Computed values

1. one additional N atom incorporated in an amorphous Ru50Ta50 matrix, single cell, most stable site, neighbours Ta 2.06, 2.07, 2.10, 2.16, 2.19 Å: DFT (r2SCAN) (remark: a most stable site has a host atom moved to another place, and a lower one may have been missed; a learned potential made the glass) N Bader charge -1.69 e, N partial volume (approx.) 4.7 Å3, max. displacement u_max of the host atoms (reached by Ta) 2.78 Å
2. α-cristobalite SiO2(101) surface with 2.4 OSi(CH3)3 and 2.4 OH groups per nm², N atom (in a molecule with no bond to the surface; bonded to 2 C and Zr; one of 4 alike) of intact adsorbed Zr(NEtMe)4, adsorbate coverage of 0.61 per nm²: r²SCAN on r²SCAN+rVV10 geometries (remark: one of several forms of this termination) ground-state QTAIM charge of N -1.32 e, Q_Bader of N (final state, incl. core-hole charge) -1.22 e, change in adsorbate Bader electron population from the ground state to the core-hole state (overestimates electron transfer) 0.06, range of initial-state N 1s core-level shifts among like atoms (max − min) 0.09 eV
3. β-Si3N4(0001) (6.0 NH2/nm², 6.0 NH/nm²), N atom (in a molecule with no bond to the surface; bonded to 2 C and Si; accepting an H bond from N; one of 2 alike) of intact adsorbed SiH2(NEt2)2, adsorbate coverage of 0.67 per nm²: r²SCAN on r²SCAN+rVV10 geometries ground-state QTAIM charge of N -1.56 e, Q_Bader of N (final state, incl. core-hole charge) -1.34 e, change in adsorbate Bader electron population from the ground state to the core-hole state (overestimates electron transfer) 0.06, range of initial-state N 1s core-level shifts among like atoms (max − min) 0.06 eV
4. rhombohedral LaAlO3 in R-3c, N on O's site next to N on O's site, charge 0, atom: N with 1 N at 1.67 Å, 1 Al at 1.86 Å and 4 La at 2.35 to 3.25 Å, part of the defect: DFT (r2SCAN) N Bader charge q (ground state) -1.38 e
5. bare Cu2O(111) surface, N atom (bonded to O of the surface) of reacted NF3 (split into NO (with O from the slab, with no bond to the surface) and 3 × F (on Cu)), adsorbate coverage of 0.81 per nm²: r²SCAN on r²SCAN+rVV10 geometries (remark: another termination may be more stable; the surface is metastable, as it has a lower form; includes a rearrangement of the slab; other products may be lower) ground-state QTAIM charge of N 1.12 e
6. cubic InP in F-43m, N_P-H_i complex, charge +1, atom: N with 1 H at 1.03 Å and 3 In at 2.25 Å, part of the defect: DFT (r2SCAN) N Bader charge q (ground state) -1.21 e
7. wurtzite AlN in P63mc, Sc on Al's site next to Zr on Al's site, charge +1: DFT (r2SCAN) Bader atomic charge at a single N site (distance to defect centre: 1.3 Å) -2.05 e, Bader atomic charge at a single N site (distance to defect centre: 2.0 Å) -2.25 e, Bader atomic charge at a single N site (distance to defect centre: 2.6 Å) -2.19 e, Bader atomic charge at a single N site (distance to defect centre: 2.7 Å) -2.19 e, Bader atomic charge at a single Al site (distance to defect centre: 2.7 Å) 2.40 e, Bader atomic charge at a single Al site (distance to defect centre: 2.8 Å) 2.40 e
8. clean monoclinic HfO2(-111) surface, N atom (bonded to 3 Si, and to Hf of the surface) of intact adsorbed trisilylamine, adsorbate coverage of 0.76 per nm²: r²SCAN on r²SCAN+rVV10 geometries (remark: at best metastable, as a reacted form is lower) ground-state QTAIM charge of N -2.26 e, Q_Bader of N (final state, incl. core-hole charge) -1.73 e, change in adsorbate Bader electron population from the ground state to the core-hole state (overestimates electron transfer) 0.24